Calculated properties

Mo(N(CH3)2)4 adsorbed on Si-terminated tetragonal MoSi2(112) precovered with 4.8 CH3 per nm² (A = 1.65 nm²) was studied in rev-vdW-DF2 (remark: this method missed its lab check on clean surfaces), where its adsorption energy, with more negative values meaning stronger binding equals -0.79 eV.

Within hybrid DFT (HSE06), Cl on O's site in amorphous In-Ga oxide (In:Ga = 1:1) (at an O site originally bonded to Ga at 1.83 Å, In at 2.11 Å, In at 2.16 Å) (remark: a learned potential made the glass; not checked against measurements; one site in one model) is found to have a Fermi level, counted upwards from the conduction band minimum, at which the ion takes two electrons and parts into a neutral O vacancy and a distant ion (charge +1) of 0.81 eV.

a layer of adsorbed COD on the Ir(100) slab (1.19 nm² cell, cod: 1,5-cyclooctadiene) was studied in rev-vdW-DF2 (remark: not checked against measurements; a forced packing, past saturation), where its mean adsorption energy per adsorbate at 4.2 per nm² (negative values mean binding) equals -0.79 eV.

the gas-phase ligand exchange SnCl2 + SiF4 → SnClF + SiClF3 was studied in ωB97X-D3(BJ), where its entropy change at 298 K and 1 bar from the separated reactants to the singlet activated complex of step 2 of 2 equals -149.1 J/(mol K) and its zero-point correction to the barrier measured from the separated reactants for step 2 of 2 on the singlet pathway equals 0.3 kJ/mol.

Within r2SCAN+rVV10, a surface N atom (bonded to H and Al, and to Ta of the adsorbate; accepting an H bond from N, donating an H bond to N; level with the adsorbate-free surface's top heavy atom) beside the adsorbed product of the step N-H* + N-Ta(NH2)4* → (N)2Ta(NH2)3* + NH3 (earlier: TaCl5 binds at N-H and loses Cl as HCl, then NH3 replaces the grafted group's Cl with NH2, releasing HCl (four times)) on (NH2 + H)/AlN(10-10) (one Al-NH2 bond per top Al, one N-H bond per top N) (adsorbate coverage of 1.08 per nm²) (remark: one NH2 had gained or lost an atom beforehand, which the equation doesn't show; the product may have lower forms) is found to have a N–H bond length of 1.02 Å, a N–Al bond length of 1.83 Å, a d(N–Ta_ads) of 1.98 Å, an accepted H-bond length (H···acceptor, N donor) of 2.34 Å and a donated H-bond length (H···N) of 2.18 Å.

One impact of a neutral 50 eV Ar atom on Si(111), with one H on each top Si atom, after 5.2 exchanges per nm² of H for Cl (incident along the normal, on a line that passes 1.16 Å from Cl 2.0 Å above the top and 1.16 Å from Si 0.1 Å below the top, slab at 0 K, at the moment of the greatest force on the projectile) was studied in r2SCAN molecular dynamics (remark: the slab is thin for this impact; one trajectory, not a mean), where its depth z of the projectile (z = 0 at the topmost host atom, z > 0 below) equals -2.78 Å.

The reaction Si-Si + NH3 → Si-NH2 + H-Si of one molecule with one Si-Si bond in Si-rich hydrogenated amorphous silicon nitride (a-SiN:H, 13 at.% H, Si52N56H16 supercell) (final (product) state at a representative Si–Si bond (2.34 Å), attacked Si environment 3 N + 1 Si, leaving Si environment 2 N + 2 Si at 98°, 118° and 121° to the bond) was studied in r2SCAN+rVV10 (remark: the glass is a bond-switching model; other bonds change too), where its net Bader charge of the silicon atom under attack equals 3.10 e, its AIM charge on the departing silicon atom equals 2.44 e, its Bader charge on the N atom of the molecule equals -1.72 e and its Bader charge on the transferred H atom equals -0.69 e.

crystalline AlSb (F-43m) containing 6.25 Se_Sb impurities per hundred Sb sites (1.1×10²¹ cm⁻³) (neutral dopants in a periodic supercell, lattice constants fixed at the undoped r2SCAN+rVV10 values, without SOC) was studied in LAK on r2SCAN geometries (remark: the same calculation in HSE06 missed its lab check; the sampled k-points may miss some valleys), where its electron optical effective mass (undoped host, same electron concentration, jellium background) equals 0.414 mₑ and its unscreened plasma energy ħω_p of the undoped host at the same electron density in jellium equals 1.89 eV.